First-principles data

| Crystal | Space group | System | Functional | Mean ΔE for complete O₂ loss [eV per molecule] | Theoretical weight loss on complete O₂ release [%] |
|---|---|---|---|---|---|
| Nb₅O₁₆Ru₃ | P-42₁m | species: O2 | r²SCAN | 6.82 | 25.0 |